DFT results

We ran TASK on substitutional La on an Hf site near the amorphous HfO2/amorphous SiO2 interface (0.4 Å from interface 2 in a-SiO2, coordinated by 7 O) (remark: one site in one model; shallow levels aren't counted) and found that its thermodynamically stable charge state for all Fermi levels in the gap of amorphous HfO2 is -1 e.